LAK run on orthorhombic caesium lead bromide (remark: it relaxed far from the starting structure) finished: elastic constant C33 = 18.6 GPa, elastic constant C44 = 5.8 GPa, elastic constant C66 = 7.4 GPa